Calculated properties

formula	method	remark	result
melt-quenched amorphous Sb28Se25Ge24Te23	r2SCAN+rVV10	a learned potential made the glass; this method failed its lab check; its conductivities tend to be low	κAF(300 K) 0.158 W/m·K; coefficient of thermal diffusivity at 300 K 0.121 mm²/s
melt-quenched amorphous Sb39Te39As22	r2SCAN with HSE06's shift	a learned potential made the glass	refractive index at a wavelength of 1550 nm 5.175